Relaxed structures from a DFT study of the step HfCl4 → HfCl3* + Cl* on bare monoclinic WO3(001)

They can include metastable forms, forms that only their symmetry keeps from distorting, and reference structures, such as a clean host or a free molecule. Many lattices were held, and may come from another functional. Learned potentials proposed many of the starting structures, and made any amorphous part.

A slab (4 Cl, 1 Hf, 96 O and 32 W atoms), relaxed in r2SCAN+rVV10 with the first 64 atoms held:
133
Lattice="10.4162 0 0 -0.0416 10.4161 0 0 0 28" pbc="T T F"
O 4.424 1.112 4.75
O 9.612 6.32 4.75
O 9.318 1.441 4.757
O 4.089 6.649 4.757
W 4.149 1.048 6.411
W 9.277 1.123 6.412
O 2.88 4.854 6.449
W 4.048 6.331 6.412
W 9.336 6.256 6.411
O 8.067 10.062 6.449
O 2.665 2.281 6.532
O 8.126 4.812 6.496
O 5.561 5.127 6.531
O 7.852 7.489 6.532
O 2.897 10.02 6.496
O 0.332 10.335 6.531
O 7.856 2.3 6.921
O 5.28 2.561 6.944
O 0.368 5.108 6.918
O 2.628 7.508 6.921
O 0.051 7.769 6.944
O 5.555 10.316 6.918
O 0.109 2.528 6.99
O 5.297 7.737 6.99
W 1.564 3.659 7.157
W 6.673 3.763 7.158
W 6.751 8.867 7.157
W 1.444 8.971 7.158
O 9.296 0.739 8.714
O 3.805 1.02 8.726
O 4.067 5.947 8.714
O 8.992 6.228 8.726
O 1.916 3.687 8.845
O 7.103 8.895 8.845
O 6.723 4.072 8.854
O 1.494 9.28 8.854
W 4.215 0.994 10.415
W 9.344 1.102 10.414
O 5.624 2.179 10.416
W 9.402 6.202 10.415
W 4.115 6.31 10.414
O 0.395 7.387 10.416
O 0.459 2.131 10.477
O 8.207 2.538 10.478
O 0.05 4.708 10.475
O 5.646 7.339 10.477
O 2.979 7.746 10.478
O 5.237 9.916 10.475
O 3.039 2.491 10.983
W 1.601 3.622 11.043
W 6.707 3.693 11.043
O 5.211 4.751 10.972
O 7.883 5.107 11.034
O 2.626 5.152 10.973
O 8.226 7.699 10.983
W 6.788 8.83 11.043
W 1.478 8.902 11.043
O -0.018 9.959 10.972
O 2.654 10.315 11.034
O 7.813 10.36 10.973
O 4.554 1.029 12.607
O 9.432 1.367 12.618
O 9.741 6.237 12.607
O 4.203 6.575 12.618
O 6.742 3.251 12.727
O 1.191 3.609 12.746
O 1.515 8.466 12.728
O 6.362 8.818 12.734
W 9.453 0.91 14.329
W 4.147 1.02 14.31
O 2.694 2.12 14.312
O 3.071 4.69 14.264
O 5.755 5.096 14.329
W 4.236 6.119 14.296
W 9.317 6.24 14.298
O 7.866 7.334 14.289
O 8.238 9.917 14.296
O 8.34 4.677 14.375
O 3.103 9.881 14.404
O 0.512 10.295 14.4
O 2.709 7.253 14.816
O 0.045 7.718 14.836
O 7.948 2.092 14.852
O 0.129 2.473 14.906
O 5.28 2.514 14.857
W 6.829 3.532 14.906
W 1.525 3.639 14.865
O 0.492 5.137 14.897
O 5.279 7.665 14.904
W 1.609 8.714 14.912
W 6.694 8.839 14.898
O 5.661 10.352 14.908
O 4.223 5.735 16.437
O 9.41 0.631 16.48
O 3.791 1.051 16.538
O 8.97 6.261 16.467
O 2.037 3.557 16.577
O 6.864 3.958 16.596
O 7.134 8.724 16.575
O 1.689 8.98 16.624
O 0.595 1.972 18.14
W 4.218 0.971 18.224
O 5.675 2.097 18.243
O 8.362 2.417 18.247
O 0.034 4.621 18.209
W 4.227 5.956 18.156
W 9.296 6.264 18.166
W 9.434 0.721 18.266
O 5.24 9.858 18.254
O 0.468 7.134 18.437
O 5.676 7.204 18.374
W 1.418 3.528 18.549
O 3.153 7.519 18.519
O 2.72 5 18.633
O 0.085 9.708 18.563
O 7.822 10.245 18.621
W 6.983 3.462 18.825
O 5.361 4.668 18.774
O 8.31 7.668 18.791
W 6.664 8.726 18.837
O 2.72 10.218 18.79
O 8.053 5.062 18.9
W 1.705 8.668 18.903
O 3.131 2.384 19.009
O 1.326 3.472 20.353
O 6.938 3.102 20.474
O 6.427 8.76 20.509
Cl 9.641 1.194 20.594
O 1.587 8.5 20.58
Cl 4.697 0.866 20.917
Hf 2.983 2.579 21.15
Cl 4.113 4.454 21.86
Cl 1.954 1.604 22.964

A slab (4 Cl, 1 Hf, 96 O and 32 W atoms), relaxed in rev-vdW-DF2 with the first 64 atoms held:
133
Lattice="10.4162 0 0 -0.0416 10.4161 0 0 0 28" pbc="T T F"
O 4.424 1.112 4.75
O 9.612 6.32 4.75
O 9.318 1.441 4.757
O 4.089 6.649 4.757
W 4.149 1.048 6.411
W 9.277 1.123 6.412
O 2.88 4.854 6.449
W 4.048 6.331 6.412
W 9.336 6.256 6.411
O 8.067 10.062 6.449
O 2.665 2.281 6.532
O 8.126 4.812 6.496
O 5.561 5.127 6.531
O 7.852 7.489 6.532
O 2.897 10.02 6.496
O 0.332 10.335 6.531
O 7.856 2.3 6.921
O 5.28 2.561 6.944
O 0.368 5.108 6.918
O 2.628 7.508 6.921
O 0.051 7.769 6.944
O 5.555 10.316 6.918
O 0.109 2.528 6.99
O 5.297 7.737 6.99
W 1.564 3.659 7.157
W 6.673 3.763 7.158
W 6.751 8.867 7.157
W 1.444 8.971 7.158
O 9.296 0.739 8.714
O 3.805 1.02 8.726
O 4.067 5.947 8.714
O 8.992 6.228 8.726
O 1.916 3.687 8.845
O 7.103 8.895 8.845
O 6.723 4.072 8.854
O 1.494 9.28 8.854
W 4.215 0.994 10.415
W 9.344 1.102 10.414
O 5.624 2.179 10.416
W 9.402 6.202 10.415
W 4.115 6.31 10.414
O 0.395 7.387 10.416
O 0.459 2.131 10.477
O 8.207 2.538 10.478
O 0.05 4.708 10.475
O 5.646 7.339 10.477
O 2.979 7.746 10.478
O 5.237 9.916 10.475
O 3.039 2.491 10.983
W 1.601 3.622 11.043
W 6.707 3.693 11.043
O 5.211 4.751 10.972
O 7.883 5.107 11.034
O 2.626 5.152 10.973
O 8.226 7.699 10.983
W 6.788 8.83 11.043
W 1.478 8.902 11.043
O -0.018 9.959 10.972
O 2.654 10.315 11.034
O 7.813 10.36 10.973
O 4.554 1.029 12.607
O 9.432 1.367 12.618
O 9.741 6.237 12.607
O 4.203 6.575 12.618
O 6.74 3.252 12.741
O 1.513 8.468 12.743
O 6.366 8.815 12.749
O 1.195 3.606 12.76
W 9.452 0.926 14.346
W 4.168 1.012 14.328
O 2.671 2.084 14.344
O 3.104 4.659 14.288
W 4.233 6.135 14.314
W 9.339 6.23 14.316
O 7.847 7.299 14.32
O 8.272 9.887 14.317
O 8.37 4.645 14.403
O 5.78 5.121 14.36
O 3.134 9.852 14.432
O 0.538 10.32 14.431
O 2.683 7.224 14.833
O 7.921 2.06 14.87
O 0.103 2.495 14.933
O 5.255 2.537 14.875
W 6.829 3.545 14.932
W 1.546 3.628 14.892
O 0.523 5.156 14.911
O 0.023 7.739 14.856
O 5.256 7.688 14.929
W 1.609 8.728 14.938
W 6.716 8.83 14.923
O 5.694 10.373 14.921
O 9.418 0.631 16.52
O 4.233 5.74 16.476
O 8.984 6.24 16.504
O 3.805 1.037 16.583
O 2.038 3.547 16.62
O 6.868 3.947 16.639
O 7.141 8.718 16.614
O 1.698 8.973 16.665
O 0.631 1.94 18.209
W 4.245 5.965 18.206
W 9.313 6.24 18.214
W 9.451 0.735 18.316
W 4.223 0.949 18.283
O 5.706 2.062 18.308
O 8.39 2.43 18.307
O 0.026 4.583 18.267
O 5.23 9.818 18.32
O 5.718 7.173 18.433
O 0.503 7.099 18.488
W 1.45 3.52 18.622
O 3.184 7.532 18.582
O 0.074 9.679 18.621
O 2.711 5.013 18.689
O 7.814 10.258 18.677
O 5.346 4.636 18.844
O 8.351 7.675 18.844
W 6.979 3.453 18.895
W 6.697 8.722 18.906
O 2.704 10.226 18.858
O 8.041 5.069 18.966
W 1.697 8.657 18.97
O 3.162 2.396 19.08
O 1.33 3.46 20.436
O 6.951 3.085 20.557
O 6.458 8.746 20.592
Cl 9.64 1.171 20.663
O 1.582 8.481 20.661
Cl 4.701 0.841 20.992
Hf 2.993 2.564 21.244
Cl 4.117 4.434 21.997
Cl 1.956 1.562 23.046

A slab (4 Cl, 1 Hf, 96 O and 32 W atoms), relaxed in PBEsol with the first 64 atoms held:
133
Lattice="10.4162 0 0 -0.0416 10.4161 0 0 0 28" pbc="T T F"
O 4.424 1.112 4.75
O 9.612 6.32 4.75
O 9.318 1.441 4.757
O 4.089 6.649 4.757
W 4.149 1.048 6.411
W 9.277 1.123 6.412
O 2.88 4.854 6.449
W 4.048 6.331 6.412
W 9.336 6.256 6.411
O 8.067 10.062 6.449
O 2.665 2.281 6.532
O 8.126 4.812 6.496
O 5.561 5.127 6.531
O 7.852 7.489 6.532
O 2.897 10.02 6.496
O 0.332 10.335 6.531
O 7.856 2.3 6.921
O 5.28 2.561 6.944
O 0.368 5.108 6.918
O 2.628 7.508 6.921
O 0.051 7.769 6.944
O 5.555 10.316 6.918
O 0.109 2.528 6.99
O 5.297 7.737 6.99
W 1.564 3.659 7.157
W 6.673 3.763 7.158
W 6.751 8.867 7.157
W 1.444 8.971 7.158
O 9.296 0.739 8.714
O 3.805 1.02 8.726
O 4.067 5.947 8.714
O 8.992 6.228 8.726
O 1.916 3.687 8.845
O 7.103 8.895 8.845
O 6.723 4.072 8.854
O 1.494 9.28 8.854
W 4.215 0.994 10.415
W 9.344 1.102 10.414
O 5.624 2.179 10.416
W 9.402 6.202 10.415
W 4.115 6.31 10.414
O 0.395 7.387 10.416
O 0.459 2.131 10.477
O 8.207 2.538 10.478
O 0.05 4.708 10.475
O 5.646 7.339 10.477
O 2.979 7.746 10.478
O 5.237 9.916 10.475
O 3.039 2.491 10.983
W 1.601 3.622 11.043
W 6.707 3.693 11.043
O 5.211 4.751 10.972
O 7.883 5.107 11.034
O 2.626 5.152 10.973
O 8.226 7.699 10.983
W 6.788 8.83 11.043
W 1.478 8.902 11.043
O -0.018 9.959 10.972
O 2.654 10.315 11.034
O 7.813 10.36 10.973
O 4.554 1.029 12.607
O 9.432 1.367 12.618
O 9.741 6.237 12.607
O 4.203 6.575 12.618
O 6.742 3.28 12.739
O 1.517 8.496 12.741
O 6.395 8.818 12.747
O 1.225 3.609 12.758
W 4.185 1.028 14.327
W 9.448 0.957 14.347
O 3.081 4.71 14.323
W 4.229 6.166 14.315
W 9.355 6.244 14.314
O 7.889 7.348 14.343
O 2.713 2.138 14.366
O 8.335 4.699 14.41
O 5.747 5.112 14.38
O 3.1 9.909 14.446
O 8.25 9.935 14.35
O 0.506 10.311 14.446
O 7.954 2.114 14.84
O 5.294 2.522 14.85
O 2.715 7.282 14.804
O 0.059 7.725 14.827
O 0.136 2.486 14.899
W 1.559 3.64 14.888
W 6.83 3.573 14.921
O 0.498 5.141 14.881
O 5.288 7.685 14.889
W 1.607 8.758 14.926
W 6.729 8.842 14.914
O 5.67 10.358 14.891
O 9.415 0.705 16.517
O 4.228 5.828 16.477
O 9.034 6.26 16.494
O 3.851 1.072 16.579
O 1.994 3.578 16.624
O 6.861 3.932 16.63
O 7.095 8.74 16.615
O 1.681 8.961 16.653
O 0.596 2.011 18.221
W 4.236 6.016 18.205
W 9.31 6.266 18.206
W 9.446 0.788 18.308
W 4.218 0.978 18.285
O 5.676 2.122 18.343
O 8.357 2.445 18.33
O 0.052 4.654 18.312
O 5.256 9.885 18.335
O 0.466 7.165 18.517
O 5.669 7.244 18.475
W 1.455 3.56 18.633
O 3.139 7.54 18.59
O 0.092 9.749 18.593
O 2.737 5.018 18.679
O 7.84 10.268 18.653
O 5.365 4.704 18.812
O 8.312 7.682 18.811
O 2.718 10.237 18.798
W 6.956 3.49 18.888
O 8.042 5.087 18.916
W 1.676 8.696 18.947
W 6.702 8.763 18.901
O 3.129 2.404 19.071
O 1.338 3.495 20.441
Cl 9.641 1.202 20.643
O 6.932 3.167 20.553
O 1.573 8.567 20.637
O 6.496 8.811 20.585
Cl 4.666 0.853 20.964
Hf 2.97 2.564 21.231
Cl 4.114 4.386 22.025
Cl 1.946 1.566 23.026
